Relaxed structures from a DFT study of Ir on Al's site at the 1/2⟨110⟩ 60° dislocation in Al (Fm-3m)

They can include metastable forms and reference structures, such as a clean host or a free molecule. Learned potentials proposed many of the starting structures, and made any amorphous part.

The defect in the dipole's cell (Al629Ir), relaxed in PBEsol with the first 423 atoms held:
630
Lattice="43.3893 0 -0.7098 1.2841 27.7781 0.7352 0 0 8.5178" pbc="T T T"
Al 42.283 10.453 -0.291
Al 39.009 12.646 -0.262
Al 27.617 3.15 -0.191
Al 22.583 3.271 -0.233
Al 24.313 5.518 -0.17
Al 40.767 8.048 -0.192
Al 37.442 10.248 -0.186
Al 36.067 0.99 -0.058
Al 32.639 3.179 -0.118
Al 37.671 3.33 -0.068
Al 29.294 5.449 -0.14
Al 34.268 5.519 -0.109
Al 39.254 5.678 -0.104
Al 26.018 7.792 -0.125
Al 30.944 7.769 -0.119
Al 21.109 7.94 -0.125
Al 35.867 7.873 -0.133
Al 41.154 1.187 -0.003
Al 42.734 3.523 -0.03
Al 2.209 8.272 0.344
Al 3.698 10.674 0.251
Al 0.896 5.864 0.652
Al 2.873 1.386 0.794
Al 4.491 3.717 0.83
Al 39.265 24.295 0.781
Al 44.328 24.488 0.819
Al 40.845 26.63 0.753
Al 41.233 19.77 0.943
Al 42.745 22.14 0.854
Al 8.019 1.49 0.991
Al 42.991 15.171 1.014
Al 39.718 17.365 1.043
Al 18.273 1.177 1.109
Al 13.153 1.408 1.09
Al 9.747 3.768 1.118
Al 6.125 5.994 1.135
Al 41.42 12.756 1.096
Al 38.171 14.949 1.142
Al 25.104 3.194 1.203
Al 20.053 3.373 1.179
Al 14.944 3.61 1.175
Al 21.814 5.596 1.242
Al 43.195 8.152 1.166
Al 39.868 10.345 1.187
Al 36.594 12.546 1.214
Al 33.527 0.907 1.316
Al 30.129 3.143 1.265
Al 35.153 3.246 1.332
Al 26.805 5.466 1.262
Al 31.78 5.468 1.298
Al 36.758 5.592 1.316
Al 16.768 5.804 1.251
Al 41.759 5.77 1.322
Al 11.492 6.012 1.274
Al 28.48 7.762 1.299
Al 33.406 7.808 1.298
Al 23.559 7.853 1.292
Al 18.676 8.045 1.302
Al 38.322 7.954 1.264
Al 13.914 8.303 1.338
Al 35.008 10.167 1.269
Al 38.609 1.086 1.392
Al 40.196 3.424 1.367
Al 9.278 8.399 1.398
Al 15.6 10.571 1.396
Al 17.28 12.84 1.433
Al 10.841 10.766 1.463
Al 12.485 13.056 1.479
Al 14.131 15.335 1.505
Al 9.285 15.421 1.545
Al 15.8 17.611 1.541
Al 2.543 26.828 1.519
Al 4.59 8.361 1.597
Al 6.091 10.733 1.584
Al 7.673 13.087 1.55
Al 4.438 15.35 1.617
Al 1.169 17.57 1.647
Al 6.042 17.709 1.586
Al 10.927 17.733 1.557
Al 2.744 19.945 1.594
Al 12.593 20.028 1.586
Al 7.667 20.05 1.58
Al 4.342 22.299 1.57
Al 14.298 22.302 1.631
Al 9.317 22.37 1.6
Al 5.97 24.639 1.578
Al 7.621 26.969 1.622
Al 2.851 12.971 1.67
Al 16.026 24.549 1.694
Al 10.992 24.67 1.651
Al 12.698 26.944 1.728
Al 1.298 10.569 1.763
Al 17.784 26.762 1.766
Al 1.9 3.621 2.147
Al 38.295 26.529 2.14
Al 0.314 1.288 2.159
Al 3.465 5.945 2.217
Al 41.802 24.394 2.223
Al 43.389 26.731 2.198
Al 5.437 1.463 2.298
Al 43.678 19.864 2.326
Al 40.24 22.048 2.268
Al 7.12 3.751 2.441
Al 43.83 12.869 2.449
Al 42.132 17.473 2.403
Al 38.805 19.665 2.425
Al 15.714 1.298 2.523
Al 10.59 1.477 2.476
Al 42.283 10.453 2.548
Al 40.58 15.061 2.495
Al 27.617 3.15 2.649
Al 22.583 3.271 2.606
Al 17.508 3.488 2.596
Al 12.357 3.721 2.583
Al 40.767 8.048 2.648
Al 39.009 12.646 2.577
Al 32.639 3.179 2.722
Al 29.294 5.449 2.7
Al 24.312 5.518 2.669
Al 34.268 5.519 2.73
Al 19.304 5.694 2.663
Al 39.254 5.678 2.736
Al 14.176 5.92 2.684
Al 8.78 6.023 2.666
Al 26.018 7.792 2.714
Al 30.943 7.769 2.72
Al 21.109 7.94 2.714
Al 35.867 7.873 2.706
Al 16.274 8.166 2.736
Al 37.442 10.248 2.653
Al 36.067 0.99 2.781
Al 41.154 1.187 2.837
Al 37.671 3.33 2.771
Al 42.734 3.523 2.809
Al 11.592 8.408 2.785
Al 17.988 10.436 2.791
Al 13.221 10.698 2.846
Al 6.946 8.365 2.88
Al 8.466 10.761 2.934
Al 14.886 12.964 2.875
Al 10.078 13.096 2.929
Al 11.711 15.399 2.942
Al 5.264 13.044 3.023
Al 6.861 15.402 2.995
Al 3.602 17.651 3.031
Al 8.484 17.739 2.988
Al 13.367 17.689 2.969
Al 5.204 20.01 3.003
Al 15.051 19.967 3.008
Al 10.131 20.057 3.002
Al 1.852 22.226 2.984
Al 6.83 22.35 3.002
Al 11.806 22.353 3.037
Al 3.457 24.572 2.968
Al 8.481 24.676 3.034
Al 5.082 26.911 2.983
Al 3.698 10.674 3.091
Al 2.017 15.271 3.087
Al 13.506 24.626 3.097
Al 10.161 26.978 3.105
Al 2.209 8.272 3.184
Al 15.237 26.868 3.173
Al 0.896 5.864 3.491
Al 2.873 1.386 3.633
Al 39.265 24.295 3.62
Al 40.845 26.63 3.592
Al 4.491 3.717 3.669
Al 42.745 22.14 3.694
Al 44.328 24.488 3.658
Al 8.019 1.49 3.83
Al 41.233 19.77 3.782
Al 18.273 1.177 3.948
Al 13.153 1.408 3.929
Al 41.42 12.756 3.935
Al 42.991 15.171 3.853
Al 39.718 17.365 3.882
Al 25.104 3.194 4.042
Al 20.053 3.373 4.018
Al 14.944 3.61 4.014
Al 9.747 3.768 3.958
Al 6.125 5.994 3.974
Al 43.195 8.152 4.005
Al 39.868 10.345 4.027
Al 38.171 14.949 3.981
Al 30.129 3.143 4.105
Al 26.805 5.466 4.102
Al 31.78 5.468 4.137
Al 21.814 5.596 4.082
Al 16.768 5.804 4.09
Al 11.492 6.012 4.114
Al 28.48 7.762 4.138
Al 33.406 7.808 4.137
Al 23.559 7.853 4.131
Al 18.676 8.045 4.142
Al 38.322 7.954 4.104
Al 35.008 10.167 4.108
Al 36.594 12.546 4.053
Al 33.527 0.907 4.155
Al 38.609 1.086 4.231
Al 35.153 3.246 4.171
Al 40.196 3.424 4.206
Al 36.758 5.592 4.155
Al 41.759 5.77 4.161
Al 13.914 8.303 4.177
Al 9.278 8.399 4.238
Al 15.6 10.571 4.235
Al 10.841 10.766 4.302
Al 17.28 12.84 4.272
Al 12.485 13.056 4.318
Al 14.131 15.335 4.344
Al 4.59 8.361 4.436
Al 6.091 10.733 4.423
Al 7.673 13.087 4.389
Al 9.285 15.421 4.384
Al 15.8 17.611 4.38
Al 6.042 17.709 4.425
Al 10.927 17.733 4.397
Al 2.744 19.945 4.433
Al 12.593 20.028 4.425
Al 7.667 20.05 4.419
Al 4.342 22.299 4.409
Al 9.317 22.37 4.44
Al 5.97 24.639 4.417
Al 2.543 26.828 4.358
Al 2.851 12.971 4.509
Al 4.438 15.35 4.456
Al 1.169 17.57 4.487
Al 14.298 22.302 4.47
Al 16.026 24.549 4.533
Al 10.992 24.67 4.49
Al 7.621 26.969 4.461
Al 1.298 10.569 4.602
Al 17.784 26.762 4.605
Al 12.698 26.944 4.567
Al 0.314 1.288 4.998
Al 1.9 3.621 4.986
Al 38.295 26.529 4.98
Al 43.389 26.731 5.037
Al 5.437 1.463 5.137
Al 3.465 5.945 5.056
Al 40.24 22.048 5.107
Al 41.802 24.394 5.062
Al 42.132 17.473 5.243
Al 43.678 19.864 5.165
Al 10.59 1.477 5.316
Al 7.12 3.751 5.281
Al 43.83 12.869 5.289
Al 40.58 15.061 5.334
Al 38.805 19.665 5.265
Al 15.714 1.298 5.362
Al 22.583 3.271 5.445
Al 17.508 3.488 5.436
Al 12.357 3.721 5.422
Al 42.283 10.453 5.387
Al 39.009 12.646 5.417
Al 27.617 3.15 5.488
Al 29.294 5.449 5.539
Al 24.312 5.518 5.508
Al 19.304 5.694 5.502
Al 14.176 5.92 5.523
Al 8.78 6.023 5.506
Al 35.867 7.873 5.545
Al 40.767 8.048 5.487
Al 37.442 10.248 5.493
Al 36.067 0.99 5.62
Al 32.639 3.179 5.561
Al 37.671 3.33 5.61
Al 42.734 3.523 5.648
Al 34.268 5.519 5.57
Al 39.254 5.678 5.575
Al 26.018 7.792 5.553
Al 30.944 7.769 5.56
Al 21.109 7.94 5.553
Al 16.274 8.166 5.576
Al 11.592 8.408 5.624
Al 17.988 10.436 5.63
Al 41.154 1.187 5.676
Al 6.946 8.365 5.72
Al 13.221 10.698 5.685
Al 14.886 12.964 5.714
Al 8.466 10.761 5.773
Al 10.078 13.096 5.768
Al 6.861 15.402 5.835
Al 11.711 15.399 5.781
Al 8.484 17.739 5.827
Al 13.367 17.689 5.809
Al 5.204 20.01 5.842
Al 15.051 19.967 5.847
Al 10.131 20.057 5.841
Al 1.852 22.226 5.823
Al 6.83 22.35 5.841
Al 3.457 24.572 5.807
Al 5.082 26.911 5.823
Al 3.698 10.674 5.93
Al 5.264 13.044 5.863
Al 2.017 15.271 5.926
Al 3.602 17.651 5.871
Al 11.806 22.353 5.877
Al 13.506 24.626 5.936
Al 8.481 24.676 5.873
Al 10.161 26.978 5.945
Al 2.209 8.272 6.023
Al 15.237 26.868 6.012
Al 0.896 5.864 6.33
Al 40.845 26.63 6.432
Al 2.873 1.386 6.472
Al 4.491 3.717 6.508
Al 42.745 22.14 6.533
Al 39.265 24.295 6.459
Al 44.328 24.488 6.497
Al 41.233 19.77 6.622
Al 8.019 1.49 6.669
Al 42.991 15.171 6.692
Al 39.718 17.365 6.722
Al 18.273 1.177 6.787
Al 13.153 1.408 6.769
Al 9.747 3.768 6.797
Al 6.125 5.994 6.814
Al 43.195 8.152 6.845
Al 41.42 12.756 6.775
Al 38.171 14.949 6.82
Al 30.129 3.143 6.944
Al 25.104 3.194 6.882
Al 20.053 3.373 6.858
Al 14.944 3.61 6.853
Al 26.805 5.466 6.941
Al 21.814 5.596 6.921
Al 16.768 5.804 6.929
Al 38.322 7.954 6.943
Al 35.008 10.167 6.948
Al 39.868 10.345 6.866
Al 36.594 12.546 6.893
Al 33.527 0.907 6.995
Al 35.153 3.246 7.01
Al 40.196 3.424 7.046
Al 31.78 5.468 6.976
Al 36.758 5.592 6.995
Al 41.759 5.77 7
Al 11.493 6.012 6.953
Al 28.48 7.762 6.977
Al 33.406 7.808 6.976
Al 23.559 7.853 6.971
Al 18.676 8.045 6.981
Al 13.914 8.303 7.016
Al 38.609 1.086 7.071
Al 9.278 8.399 7.077
Al 15.6 10.571 7.074
Al 10.841 10.766 7.142
Al 17.28 12.84 7.112
Al 7.673 13.087 7.228
Al 12.485 13.056 7.157
Al 14.131 15.335 7.183
Al 9.285 15.421 7.223
Al 15.8 17.611 7.219
Al 10.927 17.733 7.236
Al 4.342 22.299 7.248
Al 2.543 26.828 7.197
Al 4.59 8.361 7.275
Al 6.091 10.733 7.262
Al 2.851 12.971 7.348
Al 4.438 15.35 7.295
Al 1.169 17.57 7.326
Al 6.042 17.709 7.265
Al 2.744 19.945 7.273
Al 12.593 20.028 7.264
Al 7.667 20.05 7.258
Al 14.298 22.302 7.31
Al 9.317 22.37 7.279
Al 5.97 24.639 7.256
Al 10.992 24.67 7.33
Al 7.621 26.969 7.301
Al 1.298 10.569 7.442
Al 16.026 24.549 7.372
Al 17.784 26.762 7.445
Al 12.698 26.944 7.406
Al 0.314 1.288 7.838
Al 1.9 3.621 7.826
Al 38.295 26.529 7.819
Al 3.465 5.945 7.895
Al 40.24 22.048 7.947
Al 41.802 24.394 7.901
Al 43.389 26.731 7.876
Al 5.437 1.463 7.977
Al 43.678 19.864 8.005
Al 7.12 3.751 8.12
Al 43.83 12.869 8.128
Al 42.132 17.473 8.082
Al 38.805 19.665 8.104
Al 15.714 1.298 8.202
Al 10.59 1.477 8.155
Al 40.58 15.061 8.174
Al 17.508 3.488 8.275
Al 12.357 3.721 8.262
Al 19.304 5.694 8.341
Al 8.78 6.023 8.345
Al 14.176 5.92 8.362
Al 16.274 8.166 8.415
Al 11.592 8.408 8.464
Al 17.988 10.436 8.47
Al 13.221 10.698 8.524
Al 6.946 8.365 8.559
Al 8.466 10.761 8.613
Al 14.886 12.964 8.553
Al 10.078 13.096 8.607
Al 11.711 15.399 8.621
Al 13.367 17.689 8.648
Al 3.457 24.572 8.647
Al 5.264 13.044 8.702
Al 6.861 15.402 8.674
Al 3.602 17.651 8.71
Al 8.484 17.739 8.667
Al 5.204 20.01 8.681
Al 15.051 19.967 8.687
Al 10.131 20.057 8.68
Al 1.852 22.226 8.663
Al 6.83 22.35 8.681
Al 11.806 22.353 8.716
Al 8.481 24.676 8.713
Al 5.082 26.911 8.662
Al 2.017 15.271 8.766
Al 13.506 24.626 8.776
Al 10.161 26.978 8.784
Al 15.237 26.868 8.852
Al 25.915 0.87 -0.266
Al 20.829 1.06 -0.305
Al 30.979 0.846 -0.155
Al 34.174 12.468 -0.157
Al 27.682 10.086 -0.1
Al 32.569 10.11 -0.125
Al 22.814 10.217 -0.081
Al 29.325 12.396 -0.088
Al 30.949 14.725 -0.091
Al 24.489 12.493 -0.046
Al 26.136 14.806 -0.024
Al 28.826 23.997 0.327
Al 23.651 24.221 0.293
Al 32.504 21.826 0.38
Al 25.467 26.393 0.371
Al 30.57 26.31 0.484
Al 34.116 24.106 0.65
Al 35.737 26.434 0.671
Al 37.714 21.955 0.813
Al 23.382 0.944 1.129
Al 36.394 19.55 1.11
Al 28.445 0.834 1.201
Al 34.909 17.151 1.209
Al 25.243 10.131 1.332
Al 30.126 10.082 1.312
Al 31.747 12.419 1.306
Al 33.351 14.775 1.275
Al 30.123 17.083 1.337
Al 20.392 10.317 1.352
Al 26.902 12.421 1.352
Al 22.073 12.592 1.391
Al 28.541 14.718 1.362
Al 23.725 14.856 1.425
Al 31.628 19.452 1.406
Al 18.943 15.118 1.469
Al 25.378 17.096 1.472
Al 20.633 17.398 1.507
Al 27.024 19.318 1.459
Al 22.374 19.675 1.554
Al 17.508 19.88 1.585
Al 29.794 21.764 1.621
Al 24.443 21.884 1.599
Al 19.298 22.126 1.641
Al 26.256 24.06 1.723
Al 21.097 24.339 1.704
Al 28.015 26.325 1.825
Al 22.9 26.525 1.778
Al 31.471 24.048 1.889
Al 33.161 26.352 2.017
Al 35.146 21.874 2.104
Al 36.708 24.199 2.158
Al 20.829 1.061 2.533
Al 37.312 17.251 2.536
Al 25.913 0.864 2.574
Al 35.761 14.849 2.627
Al 30.982 0.845 2.684
Al 27.684 10.091 2.743
Al 32.569 10.11 2.714
Al 34.174 12.468 2.681
Al 30.939 14.745 2.745
Al 32.505 17.087 2.706
Al 33.998 19.458 2.692
Al 22.811 10.211 2.759
Al 29.325 12.403 2.753
Al 24.483 12.486 2.794
Al 19.674 12.714 2.832
Al 26.134 14.752 2.823
Al 27.767 17.039 2.836
Al 21.336 14.994 2.87
Al 16.545 15.237 2.908
Al 23.011 17.266 2.906
Al 18.228 17.512 2.948
Al 29.288 19.409 2.899
Al 24.747 19.516 2.954
Al 19.957 19.78 2.995
Al 27.085 21.708 3.004
Al 21.839 22.025 3.049
Al 16.793 22.224 3.058
Al 23.668 24.205 3.124
Al 18.554 24.449 3.122
Al 32.481 21.822 3.213
Al 28.826 24.009 3.167
Al 25.467 26.387 3.217
Al 20.337 26.648 3.191
Al 30.574 26.304 3.323
Al 34.114 24.101 3.489
Al 35.73 26.432 3.509
Al 37.716 21.952 3.652
Al 36.394 19.546 3.948
Al 28.445 0.832 4.04
Al 23.381 0.943 3.971
Al 34.909 17.147 4.04
Al 31.749 12.419 4.14
Al 33.348 14.775 4.113
Al 25.244 10.129 4.17
Al 30.125 10.08 4.151
Al 20.392 10.318 4.192
Al 26.902 12.416 4.2
Al 22.073 12.592 4.234
Al 28.543 14.713 4.212
Al 30.12 17.077 4.217
Al 23.724 14.854 4.269
Al 18.943 15.119 4.309
Al 25.382 17.095 4.276
Al 31.634 19.448 4.254
Al 20.634 17.399 4.353
Al 27.018 19.338 4.386
Al 22.37 19.676 4.408
Al 17.509 19.881 4.425
Al 29.789 21.769 4.469
Al 24.423 21.895 4.455
Al 19.301 22.125 4.474
Al 21.094 24.343 4.539
Al 26.259 24.047 4.571
Al 22.901 26.527 4.61
Al 31.465 24.036 4.733
Al 28.016 26.318 4.668
Al 35.159 21.871 4.938
Al 33.159 26.349 4.854
Al 36.714 24.199 4.996
Al 25.916 0.867 5.416
Al 20.83 1.059 5.373
Al 37.311 17.252 5.373
Al 30.977 0.841 5.522
Al 34.174 12.468 5.521
Al 35.762 14.85 5.467
Al 32.526 17.079 5.543
Al 34.011 19.452 5.528
Al 27.682 10.084 5.583
Al 32.57 10.109 5.552
Al 22.815 10.215 5.599
Al 29.325 12.392 5.596
Al 24.49 12.489 5.635
Al 30.947 14.725 5.587
Al 19.677 12.719 5.672
Al 26.137 14.796 5.668
Al 21.341 15.003 5.711
Al 16.542 15.235 5.746
Al 27.778 17.08 5.711
Al 23.05 17.289 5.746
Al 18.225 17.509 5.789
Al 29.279 19.458 5.798
Al 24.774 19.579 5.839
Al 19.951 19.778 5.837
Al 27.06 21.657 5.897
Al 21.803 22.036 5.885
Al 16.793 22.223 5.897
Al 32.548 21.825 6.047
Al 28.813 23.983 6.016
Al 23.645 24.229 5.956
Al 18.553 24.449 5.96
Al 20.335 26.65 6.03
Al 25.472 26.385 6.058
Al 30.564 26.302 6.158
Al 34.133 24.112 6.324
Al 35.741 26.437 6.348
Al 37.716 21.956 6.493
Al 23.379 0.947 6.809
Al 36.397 19.551 6.788
Al 28.441 0.83 6.88
Al 34.912 17.147 6.885
Al 25.246 10.132 7.008
Al 30.128 10.076 6.99
Al 20.393 10.319 7.031
Al 26.903 12.44 7.036
Al 31.75 12.418 6.983
Al 33.357 14.771 6.954
Al 30.184 17.031 7.033
Al 22.077 12.601 7.072
Al 28.538 14.743 7.05
Al 23.733 14.871 7.105
Al 18.944 15.123 7.148
Al 25.414 17.181 7.133
Al 31.638 19.445 7.087
Al 20.651 17.403 7.189
Ir 27.028 19.285 7.152
Al 22.384 19.686 7.241
Al 17.505 19.881 7.265
Al 29.974 21.837 7.317
Al 24.308 21.945 7.299
Al 19.297 22.127 7.317
Al 26.251 24.011 7.4
Al 21.085 24.349 7.381
Al 28.008 26.306 7.505
Al 22.898 26.525 7.453
Al 31.531 24.09 7.575
Al 33.181 26.368 7.695
Al 35.144 21.874 7.78
Al 36.706 24.198 7.837
Al 37.312 17.251 8.213
Al 35.763 14.85 8.308
Al 32.53 17.079 8.39
Al 34.004 19.46 8.371
Al 19.676 12.719 8.51
Al 21.339 15.003 8.546
Al 27.777 17.086 8.482
Al 29.274 19.468 8.512
Al 16.542 15.235 8.586
Al 23.047 17.288 8.582
Al 18.225 17.509 8.624
Al 24.789 19.559 8.583
Al 27.062 21.652 8.626
Al 19.951 19.778 8.673
Al 21.806 22.033 8.735
Al 16.793 22.223 8.737
Al 18.553 24.449 8.8
Al 20.336 26.648 8.871
